crystal  space group  case  experiment  method  result
ordered Sc$_{0.75}$Al$_{0.25}$N  I4/mmm  -  -  r2SCANh  calculated smallest direct gap 1.386 eV
SrPbF6  R-3  on the lattice of BaPbF6  -  HSE06  calculated smallest direct gap 5.200 eV
Ca$_5$B$_3$O$_9$F  Cm  at p = 4 GPa  -  DD-RSH-CAM  calculated smallest direct gap 8.669 eV
Mg3Zn2O5  R-3m  at 4 GPa  -  HSE06  calculated smallest direct gap 4.887 eV
Mg3BN3  P63/mmc  +1% biaxial strain in the (11-20) plane  -  LDA  calculated smallest direct gap 1.408 eV
chalcopyrite AgAlS$_2$  I$\bar{4}$2d  at p = 1 GPa  AgAlS2 (chalcopyrite, I-42d) at ambient pressure: band gap 3.13 eV  HSE06  calculated smallest direct gap 2.895 eV
GaAlB$_2$P$_4$  Cm  -  -  TASK  calculated smallest direct gap 1.506 eV
MgZnCd2Te4  Cm  -3% biaxial strain in the (010) plane  -  HSE06  calculated smallest direct gap 1.902 eV
RaS$_2$  C2/c  (001) biaxial strain, ε = +1.6%  -  HISS  calculated smallest direct gap 3.495 eV; energy relative to the unstrained cell 2.536 meV/atom; mean in-plane stress, positive in tension 0.789 GPa
RbCa2O6At  R-3  -  -  HSE06  calculated smallest direct gap 3.277 eV
ordered Ga$_{0.5}$Al$_{0.5}$N  R$\bar{3}$m  at p = 1.5 GPa  -  TPSSh  calculated smallest direct gap 3.950 eV
GaB$_2$N$_2$P  I$\bar{4}$m2  (001) biaxial strain, ε = +1.2%  -  HSE06@PBE  calculated smallest direct gap 1.922 eV